* gas-phase reaction Co(dmp)2 → Co(dmp) + dmp, dmp: 3-dimethylaminopropyl: PBE0-D3(BJ) (remark: a ground state's spin is unsure) d(Co-C) to the leaving ligand in the reactant 2.014 Å, d(Co-N) to the leaving ligand in the reactant 2.000 Å, Wiberg-Mayer bond order to the leaving group (total) 0.85, sum of Bader atomic charges over the leaving ligand in the reactant -0.40 e, bond snapping energy (electronic, unrelaxed fragments) 383 kJ/mol
* gas-phase reaction CoCl2(CO) → CoCl2 + CO: PBE0-D3(BJ) (remark: a ground state's spin is unsure) d(Co-C) to the leaving ligand in the reactant 2.037 Å, Wiberg-Mayer bond order to the leaving group (total) 0.38, relaxed force constant (1/compliance constant) of the scissile bond 78 N/m, sum of Bader atomic charges over the leaving ligand in the reactant 0.04 e, bond snapping energy (electronic, unrelaxed fragments) 67 kJ/mol
* the gas-phase reaction CoEt(CO)4 → Co(CO)4 + Et: PBE0-D3(BJ) d(Co-C) to the leaving ligand in the reactant 2.073 Å, Wiberg-Mayer bond order to the leaving group (total) 0.55, relaxed force constant (1/compliance constant) of the scissile bond 144 N/m, sum of Bader atomic charges over the leaving ligand in the reactant -0.12 e, bond snapping energy (electronic, unrelaxed fragments) 201 kJ/mol
* gas-phase reaction CoCp(CO)(py) → CoCp(py) + CO, py: pyridine: PBE0-D3(BJ) (remark: a ground state's spin is unsure) d(Co-C) to the leaving ligand in the reactant 1.787 Å, Wiberg-Mayer bond order to the leaving group (total) 0.95, relaxed force constant (1/compliance constant) of the scissile bond 258 N/m, sum of Bader atomic charges over the leaving ligand in the reactant -0.30 e, bond snapping energy (electronic, unrelaxed fragments) 173 kJ/mol